Computed values

ordered Ge₀.₂₅Si₀.₇₅O₂ in No. 65 / HSE06@PBE / calculated band gap: 5.93 eV
PtNiSi2 in Pm / PBEsol / formation energy: -0.66 eV per atom
Ga3O4 in Fd-3m, -0.8% uniaxial strain along [001] / GFN1-xTB (tight binding) / volume: 11.7 Å³ per atom
Cu2 In1 Se4 Tl1 in No. 82, +2.4% uniaxial strain along [001] / PET-OMAD-S (machine-learned potential) / energy relative to the unstrained cell: 1.327 meV/atom / uniaxial stress, positive in tension: 0.753 GPa
BaPbZr2O6 in Pmm2, +0.8% uniaxial strain along [001] / PBEsol (remark: doubtful) / hole mass (harmonic mean over directions): 1.743 m_e
ordered MoS₀.₅Se₁.₅ in No. 187, -1.5% biaxial strain in the (0001) plane / HSE06@PBE / calculated smallest direct gap: 1.707 eV
Co1 Fe5 Se6 in No. 164 / PET-OMat-S (machine-learned potential) / elastic constant C44: 18.33 GPa / Poisson's ratio (Hill average): 0.406 / longitudinal speed of sound in a polycrystal: 4.101 km/s / transverse speed of sound in a polycrystal: 1.634 km/s / elastic Debye temperature: 216.8 K
Sr2NCl in R-3m / LDA / formation energy: -2.03 eV per atom
In1 N4 Sc2 Y1 in No. 25 / MS2 / calculated band gap: 1.05 eV
Ge1 S5 Se1 Sn2, 2D slab / PBE (remark: doubtful) / electron affinity: 5.47 eV
Ge1 In2 O7 Si1 in No. 8, +1.2% biaxial strain in the (001) plane / PBEsol / energy relative to the unstrained cell: 1.565 meV/atom / mean in-plane stress, positive in tension: 1.907 GPa
delta-yttrium dihydride / PET-OMAD-S (machine-learned potential) (remark: without LO-TO splitting) / highest zone-center phonon frequency: 1081 cm⁻¹
MgFe6Ga6 in P6/mmm / LDA / density of states within about 0.4 eV of the Fermi level: 0.557 states/eV per atom / spin polarisation near the Fermi level: -31.74 % / largest spin moment on one atom: 1.856 μB
Fe12 Pd1 Pt3 in No. 139, +2% uniaxial strain along [001] / PBEsol / net magnetic moment: 2.02 μB per atom
scandium monoselenide in No. 225, on the lattice of ScS / PBE / density of states within about 0.2 eV of the Fermi level: 0.507 states/eV per atom / mean Fermi velocity: 7.467 10⁵ m/s / shear modulus (Hill average): 56.95 GPa / Young's modulus (Hill average): 151.3 GPa / elastic constant C11: 359.6 GPa / elastic constant C12: 41.23 GPa
Li4SnSiP4 in Amm2 / LAK / density of states within about 0.2 eV of the Fermi level: 0.184 states/eV per atom